formula & system & theory & remark & result \\
\hline
In_Cu at the (112)[1-10] symmetric tilt grain boundary in θ-CuAl$_2$ & solute at the most compressed Cu site of the GB, 1 atom per 0.83 nm² & r²SCAN & not checked against measurements & segregation energy from a substitutional site in bulk CuAl2 (negative if bound) 0.04 eV \\
Si substituting for Al at the coincidence interface of Al-terminated θ-CuAl2(001) with N-terminated WC-type TaN(0001) & one solute atom per 1.08 nm², matched at 3:15 surface cells, rotated by 15°, TaN strained by 0.1% and -3.7% & r²SCAN & not checked against measurements; an idealized interface, with no sites tried inside the TaN & segregation energy from a substitutional site in bulk CuAl2 (negative if bound) (most stable site) -0.44 eV \\
Co-for-Al substitution at the coincidence-site-lattice interface of θ-CuAl$_2$(001) (Al-terminated) and TiN(001) & Al-site substitutional solute 1.0 Å off the interface plane, 1 solute per 0.72 nm², 1:4 surface-cell ratio, 0° in-plane rotation, TiN under 0.3% and 0.3% strain & r²SCAN & not checked against measurements; an idealized interface, with no sites tried inside the TiN & segregation energy from a substitutional site in bulk CuAl2 (negative if bound) -0.77 eV \\
Co substituting for Al at the coincidence interface of Al-terminated θ-CuAl2(001) with two sheets of graphene & a single solute atom per 1.08 nm², 3:20 in-plane cell ratio, misoriented by 15°, graphene strained 3.5%/-0.4% & RPBE+D4 & not checked against measurements; an idealized interface, with no sites tried inside the graphene; its dispersion energy is unsure; its electronic state is unsure & segregation energy from a substitutional site in bulk CuAl2 (negative if bound) (most stable site) -0.14 eV \\